First-principles data

Compound  Symmetry  System  Method  Surface energy σ [J/m^2]
ZrGeTe  No. 129  (001) face  r²SCAN  0.07